r²SCAN+rVV10 predicts that P-3m1 Hf2N2S(0001) on 6H SiC(0001)A, fit 2 has a work of separation of 4.51 J m-2, a minimum distance across the interface d_min of 1.75 Å and an interface dipole of 1.54 eV.
r²SCAN+rVV10 predicts that silver(110)/KLaTe₂(0001), fit 3 has a minimum distance across the interface d_min of 2.98 Å and an interface dipole of 1.58 eV.